| Compound | Symmetry | System | lab value | Theory | Remark | Mean electron mass [m_e] |
|---|---|---|---|---|---|---|
| TiSnC2 | P-4m2 | - | - | PBE | - | 0.37 |
| LiZnF3 | Pm-3m | - | - | r2SCAN | - | 0.53 |
| AlBP2 | P3m1 | under biaxial strain of +1% in the (11-20) plane | - | LDA | doubtful: the gap is so narrow that the bands may be inverted | 0.28 |
| rocksalt SrO | - | - | electron mass 0.77 m_e (polaron, Hall mobility) | PBEsol+D3 | - | 0.48 |
| wurtzite CdSe | P63mc | - | electron mass 0.13 m_e (mean value) | LDA | - | 0.04 |
| perovskite KMgF3 | Pm-3m | at 3 GPa | - | PBEsol | - | 0.51 |
| rocksalt MgS | - | at 15 GPa | - | PBEsol | - | 0.35 |
| rocksalt PbSe | - | uniaxial strain ∥ [001]: +4.5% | unstrained PbSe (NaCl-type, Fm-3m): electron mass 0.048 m_e (density-of-states) | WC | - | 0.12 |
| stishovite (SiO2) | P42/mnm | - | SiO2 (amorphous): electron mass 0.5 m_e (film, tunnelling effective mass, thermally grown thin oxide, Fowler-Nordheim tunnelling) | PBEsol | - | 0.43 |
| rock-salt BaTe | Fm-3m | -0.75% uniaxial strain along [110] | - | WC | doubtful | 0.35 |
| beta-Li3Sb | - | - | - | PBEsol+D3 | - | 0.35 |
| AlB2N3 | I-4m2 | +1.6% biaxial strain in the (001) plane | - | MS2 | - | 0.38 |
| cubic ZnS | - | under biaxial strain of +3% in the (001) plane | unstrained ZnS (zincblende, F-43m): electron mass 0.34 m_e (average mass at zone centre) | PBE | - | 0.17 |
| chalcopyrite LiGaTe2 | - | at 0.5 GPa | - | PBEsol | - | 0.48 |
| zinc-blende CdTe | F-43m | at 3 GPa | CdTe (F-43m) at ambient pressure: electron mass 0.11 m_e (density-of-states) | LAK | - | 0.10 |
| InCl | Fm-3m | - | - | PBE | - | 0.30 |